First-principles data

1. Ag2ZnSiS2Te2 [C2, monoclinic]: PET-MAD-S 1.6 (machine-learned potential) volume 25.2 Å³ per atom
2. MgCd3S2Se2 [R3m], +2% biaxial strain in the (0001) plane: TPSSh calculated VBM–CBM gap 1.00 eV
3. PbHOBr [P63mc, hexagonal]: LDA (remark: doubtful: it includes the strain energy of another functional's geometry) formation energy -1.24 eV atom⁻¹
4. ordered Ta0.5Nb0.5Mo [Pmmm, orthorhombic]: SOGGA volume 16.2 Å³ per atom
5. HfTiAsP [P63mc]: PET-MAD-S 1.6 (machine-learned potential) (remark: without LO-TO splitting) highest phonon wavenumber at q = 0 (without LO–TO splitting) 394 cm⁻¹
6. RbCrTeO6 [P312, trigonal], P = 5 GPa: r²SCAN hole effective mass (harmonic mean over directions) 2.636 m_e, largest single-site spin moment (m_max) 1.163 μB
7. NaRhS2 [R3m, rhombohedral]: GGA-PBEsol frequency of the lowest Γ-point optical mode (negative values denote imaginary frequencies) 115.2 cm⁻¹
8. PbSn4S5 [R-3m, rhombohedral], uniaxial ε_[0001] = +2.4%, ε⊥ = 0: GGA-PBEsol E(ε) − E(0) 3.586 meV/atom, uniaxial stress (tension positive) 2.047 GPa
9. Ti2Cu3 [I4/mmm, tetragonal], shear strain of +2.25% between the [001] and [100] directions: GGA-PBEsol mean NN distance 2.556 Å, shortest Ti–X distance (X in the first shell) 2.585 Å, largest Ti–ligand distance in the first coordination shell 3.090 Å
10. CIn4Cl6O [R3m, rhombohedral]: SCAN0 calculated smallest valence-to-conduction band gap at the same k-point 3.693 eV
11. La2Y3PdPt [P-1, triclinic], biaxially strained by +0.75% in the (001) plane: GGA-PBEsol DOS within ~0.4 eV of EF 1.162 states/eV per atom, E(ε) − E(0) 0.831 meV/atom, average of the two in-plane principal stresses (tension taken as positive) 0.630 GPa
12. MnFe2Al4 [R-3m, rhombohedral], P = 5 GPa: TASK DOS within ~0.4 eV of EF 0.530 states/eV per atom, largest single-site spin moment (m_max) 3.633 μB
13. calcium scandate (CaSc2O4) [Pnma, orthorhombic], +4.5% uniaxial deformation along [010]: r²SCAN calculated VBM–CBM gap 3.99 eV
14. Ca4Ir2PdPtN4 [Fmmm, orthorhombic]: r²SCAN volume 16.8 Å³ per atom
15. CSe2 [Pnma]: r2SCAN+D3(BJ) (remark: doubtful) length of lattice vector a 8.696 Å
16. Sc3MoN4 [P2/c, monoclinic]: r²SCAN length of lattice vector a 5.465 Å, cell length b 6.290 Å, length of lattice vector c 5.371 Å, density 5.463 g cm⁻³, mean NN distance 2.178 Å, β angle of the conventional unit cell 109.2 °